crystal & theory & remark & enthalpy of reaction at 298 K [kJ/mol] \\
\hline
gas-phase reaction IrF6 → IrF5 + F & ωB97M-V//PBE0-D3(BJ) & not checked against measurements & 284.8 \\